Crystal, Space group, Method, Wavelength of the reflectance dip [nm], Reflectivity at the bottom of the spectral dip [%]
tetragonal CoRhScTi, P4mm, r2SCAN, 620, 46
orthorhombic ErGeSn, Cmcm, r2SCAN, 470, 49